1. Si(111) with one Cl on every top Si atom after Cl→F exchange of 0.9 per nm², 1.15 nm² supercell: RPBE//r²SCAN+rVV10 (remark: r2SCAN+rVV10 missed its lab check on level shifts) vacuum level offset between the modified and unmodified surfaces (modified minus unmodified), referenced to the bulk-like region of the slab 0.07 eV
2. initially bare GaN(10-10), after adsorbing 1.0 HF per nm², 0.99 nm² cell: HSE06//r²SCAN+rVV10 vacuum level offset between the modified and unmodified surfaces (modified minus unmodified), referenced to the bulk-like region of the slab 0.49 eV
3. hydroxylated rutile SnO2(110), with 4.7 terminal OH and 4.7 bridging OH per nm², after adsorbing 6.2 HF per nm², 1.29 nm² supercell: RPBE//r²SCAN+rVV10 (remark: sensitive to the slab's thickness) vacuum level offset between the modified and unmodified surfaces (modified minus unmodified), referenced to the bulk-like region of the slab 0.36 eV
4. α-quartz SiO2(0001) with 9.7 geminal silanols per nm², after replacing 9.7 OH per nm² by Cl, 1.44 nm² cell: rev-vdW-DF2//r²SCAN+rVV10 (remark: a rebuilt layer, which a real surface needn't reach) vacuum level offset between the modified and unmodified surfaces (modified minus unmodified), referenced to the bulk-like region of the slab 0.34 eV
5. AlN(0001) with 75% of the surface Al atoms terminated by NH₂ and 25% by NH₃, after adsorption of 6.0 HF/nm², 1.00 nm² supercell: HSE06//r²SCAN+rVV10 (remark: the polar slab has an unscreened field) vacuum level offset between the modified and unmodified surfaces (modified minus unmodified), referenced to the bulk-like region of the slab 0.27 eV
6. initially bare α-Al2O3(0001), after replacing 7.3 O per nm² by 2 Cl each, 1.37 nm² cell: RPBE//r²SCAN+rVV10 (remark: a rebuilt layer, which a real surface needn't reach) vacuum level offset between the modified and unmodified surfaces (modified minus unmodified), referenced to the bulk-like region of the slab 3.69 eV
7. initially bare In₂O₃(111) slab in the bixbyite structure with 6.8 O/nm² removed and 2 F added in place of each, 1.78 nm² supercell: RPBE//r²SCAN+rVV10 (remark: a rebuilt layer, which a real surface needn't reach) vacuum level offset between the modified and unmodified surfaces (modified minus unmodified), referenced to the bulk-like region of the slab 0.85 eV
8. Cl-decorated MoS₂ single layer, 8.6 Cl adatoms per nm², 1.40 nm² supercell: r²SCAN+rVV10 (remark: a rebuilt layer, which a real surface needn't reach) vacuum level offset between the modified and unmodified surfaces (modified minus unmodified), referenced to the bulk-like region of the slab 1.31 eV
9. initially bare InP(110), after adsorbing 2.0 HCl per nm², 1.47 nm² cell: HSE06//r²SCAN+rVV10 (remark: r2SCAN+rVV10 missed its lab check on level shifts) vacuum level offset between the modified and unmodified surfaces (modified minus unmodified), referenced to the bulk-like region of the slab 0.78 eV
10. H/β-Ga₂O₃(010) (reconstructed, no other adsorbates, H coverage 7.3 nm⁻²), 1.37 nm² supercell: rev-vdW-DF2//r²SCAN+rVV10 (remark: a rebuilt layer, which a real surface needn't reach) vacuum level offset between the modified and unmodified surfaces (modified minus unmodified), referenced to the bulk-like region of the slab -1.58 eV
11. β-Si3N4(0001) with 6.0 NH2 and 6.0 NH per nm², after replacing 6.0 NH2 per nm² by Cl, 1.50 nm² cell: HSE06//r²SCAN+rVV10 vacuum level offset between the modified and unmodified surfaces (modified minus unmodified), referenced to the bulk-like region of the slab 2.28 eV
12. hydroxylated monoclinic ZrO₂(-111) with a bridging OH coverage of 4.5 per nm², in which 1.5 OH per nm² have been replaced by F, 1.33 nm² supercell: HSE06//r²SCAN+rVV10 vacuum level offset between the modified and unmodified surfaces (modified minus unmodified), referenced to the bulk-like region of the slab 0.15 eV
13. initially bare a-HfO₂ with 5.0 HBr adsorbed per nm², 1.20 nm² supercell: r²SCAN+rVV10 (remark: a rebuilt layer, which a real surface needn't reach; one patch of a glass that a learned potential made) vacuum level offset between the modified and unmodified surfaces (modified minus unmodified), referenced to the bulk-like region of the slab 0.89 eV
14. 4H-SiC(0001), with one H on each top Si atom, after adsorbing 4.1 H per nm², 0.98 nm² cell: r²SCAN+rVV10 (remark: a rebuilt layer, which a real surface needn't reach; on the hexagonally stacked one of this polytype's two terraces; this method missed its lab check on level shifts) vacuum level offset between the modified and unmodified surfaces (modified minus unmodified), referenced to the bulk-like region of the slab -0.48 eV
15. initially bare a-InGaZnO₄ with 1.7 HCl adsorbed per nm², 1.16 nm² supercell: r²SCAN+rVV10 (remark: a rebuilt layer, which a real surface needn't reach; one patch of a glass that a learned potential made) vacuum level offset between the modified and unmodified surfaces (modified minus unmodified), referenced to the bulk-like region of the slab 0.21 eV
16. initially bare MgO(100), after replacing 2.8 O per nm² by 2 Br each, 1.41 nm² cell: r²SCAN+rVV10 (remark: a rebuilt layer, which a real surface needn't reach) vacuum level offset between the modified and unmodified surfaces (modified minus unmodified), referenced to the bulk-like region of the slab 2.33 eV
17. initially bare α-MoO3(010), after adsorbing 0.8 HF per nm², 1.29 nm² cell: r²SCAN+rVV10 (remark: the slab may be too thin) vacuum level offset between the modified and unmodified surfaces (modified minus unmodified), referenced to the bulk-like region of the slab -0.02 eV
18. initially bare Si0.5Ge0.5(100), with buckled dimers (p(2×2)), after adsorbing 4.9 HF per nm², 1.23 nm² supercell: rev-vdW-DF2//r²SCAN+rVV10 (remark: a rebuilt layer, which a real surface needn't reach; one random arrangement of the alloy; r2SCAN+rVV10 missed its lab check on level shifts) vacuum level offset between the modified and unmodified surfaces (modified minus unmodified), referenced to the bulk-like region of the slab 0.52 eV
19. NiO(100), starting from the clean surface, with 5.8 O per nm² each exchanged for 2 Cl, 1.38 nm² supercell: rev-vdW-DF2//r²SCAN+rVV10 (remark: a rebuilt layer, which a real surface needn't reach) vacuum level offset between the modified and unmodified surfaces (modified minus unmodified), referenced to the bulk-like region of the slab 1.37 eV
20. hydroxylated wurtzite ZnO(0001) (5.6 bridging OH/nm²) with 5.5 OH/nm² exchanged for Br, 1.08 nm² supercell: HSE06//r²SCAN+rVV10 (remark: the polar slab has an unscreened field) vacuum level offset between the modified and unmodified surfaces (modified minus unmodified), referenced to the bulk-like region of the slab 3.15 eV
21. initially bare Ge(100), with buckled dimers (p(2×2)), after adsorbing 1.6 Cl per nm², 1.28 nm² cell: HSE06//r²SCAN+rVV10 (remark: r2SCAN+rVV10 missed its lab check on level shifts) vacuum level offset between the modified and unmodified surfaces (modified minus unmodified), referenced to the bulk-like region of the slab 0.55 eV
22. rearranged form of fluorinated rutile TiO2(110), with terminal F and bridging F, after replacing 3.5 O per nm² by 2 F each, 1.15 nm² supercell: rev-vdW-DF2//r²SCAN+rVV10 (remark: a rebuilt layer, which a real surface needn't reach; sensitive to the slab's thickness) vacuum level offset between the modified and unmodified surfaces (modified minus unmodified), referenced to the bulk-like region of the slab 0.33 eV
23. OH-covered bixbyite-type Y₂O₃(111) with 3.1 nm⁻² bridge-bonded OH, after one-for-one Cl-for-OH exchange of 3.1 OH nm⁻², 1.94 nm² supercell: rev-vdW-DF2//r²SCAN+rVV10 vacuum level offset between the modified and unmodified surfaces (modified minus unmodified), referenced to the bulk-like region of the slab 1.70 eV